Calculations on NiAs-type barium oxide (No. 194) (+2% (10-10) biaxial strain, out-of-plane dimension fixed) with rigid-ion Morse (force field) yield a lowest optical phonon frequency at Γ (imaginary shown as negative) of 77.65 cm⁻¹. Calculations on Mg2 S4 Te1 Zn3 (No. 160) with mBEEF yield a hole effective mass (harmonic mean over directions) of 0.453 m_e. With r2SCAN+D3(BJ)-ATM, we obtain for YHfTaO6 (P42nm) (remark: without LO-TO splitting) a top zone-centre optical mode of 831 cm⁻¹. With GLLB-SC, we obtain for Cd1 Hg1 S1 Se3 Zn2 (No. 8) (under biaxial strain of -0.75% in the (001) plane) a calculated band gap of 1.03 eV. With TM, we obtain for the lithium zirconium iridium germanide LiZrIrGe (No. 216) an average volume per atom of 15.0 Å^3/atom. Calculations on Hg2 Se1 Te2 Zn1 (No. 119) with Stillinger-Weber (force field) yield an average volume per atom of 30.0 Å^3/atom. With r2SCAN meta-GGA, we obtain for the indium zirconium fluoride InZrF₅ (No. 44) an average volume per atom of 21.4 Å^3/atom. With DFT (PBEsol), we obtain for C1 N3 Ta1 Zr3 (No. 25) (remark: doubtful: the k-mesh, or the interpolation on it, may be too coarse) an average DOS within approximately ±0.2 eV of the Fermi level of 0.320 states/eV per atom. Calculations on MoWSe2Te2 (P3m1) with HSE06 hybrid DFT (remark: doubtful: it includes the strain energy of another functional's geometry) yield an E_form of -0.42 eV/atom. Calculations on C3 O1 V4 (No. 65) with HSE06 hybrid DFT yield an average DOS within approximately ±0.2 eV of the Fermi level of 0.273 states/eV per atom. Calculations on Cd1 O1 Se1 Sr1 (No. 186) with r2SCAN meta-GGA yield an average volume per atom of 23.1 Å^3/atom. With HISS, we obtain for intermetallic Ir₅Rh₃ (No. 123) a calculated band gap of 0.00 eV. Calculations on W3Se2Te4 (P3m1) with M05-2X yield a calculated band gap of 2.42 eV. Calculations on intermetallic HfZnAl₂ (No. 139) with DFT (PBEsol) yield an average DOS within approximately ±0.2 eV of the Fermi level of 0.668 states/eV per atom, a Fermi velocity averaged over the Fermi surface of 4.774 10⁵ m/s, a G_VRH of 61.03 GPa, a polycrystalline Young's modulus (Hill) of 154.3 GPa, an elastic stiffness coefficient c11 of 158.0 GPa and an elastic stiffness coefficient c12 of 111.6 GPa. With DFT (PBEsol), we obtain for CuAgB2S4 (I-4) (+1.2% biaxial strain in the (100) plane) an average volume per atom of 14.9 Å^3/atom. With DFT (PBEsol), we obtain for the lanthanum yttrium indium oxide LaY₃In₄O₁₂ (No. 6) an ε∞ (isotropic average) of 4.745 and a n_avg (long-wavelength limit, mean over directions) of 2.178. With DFT-LDA, we obtain for SrPtGe3 (I4mm) an average DOS within approximately ±0.2 eV of the Fermi level of 0.318 states/eV per atom. With HSE06 hybrid DFT, we obtain for In1 Si1 Te4 Tl1 Zn1 (No. 23) an E_form of -0.32 eV/atom. Calculations on the scandium indium aluminum nitride Sc₂InAlN₄ (No. 166) with DFT-LDA (remark: doubtful: it includes the strain energy of another functional's geometry) yield an E_form of -1.69 eV/atom. With HSE06 hybrid DFT, we obtain for Ge1 Pd1 Te1 (No. 31) an average volume per atom of 21.5 Å^3/atom. With DFT (PBEsol), we obtain for the scandium hafnium titanium oxide ScHfTi₂O₄ (No. 10) (remark: without LO-TO splitting) a top zone-centre optical mode of 483 cm⁻¹. Calculations on the potassium scandium indium oxide K₂ScInO₄ (No. 10) with r2SCANh yield a calculated band gap of 4.40 eV. With HLE17, we obtain for the copper indium tin telluride CuInSnTe₄ (No. 82) a hole effective mass (harmonic mean over directions) of 0.425 m_e. With DFT (PBEsol), we obtain for In4SiGe3O14 (R-3m) a G_VRH of 90.98 GPa, a polycrystalline Young's modulus (Hill) of 239.9 GPa, a frequency of the highest optical mode at Γ in the computed cell of 823.3 cm⁻¹, a Voigt-Reuss-Hill Poisson ratio ν_VRH of 0.319, a longitudinal wave velocity of the polycrystalline aggregate of 7.090 km/s and a shear sound speed (polycrystalline) of 3.659 km/s.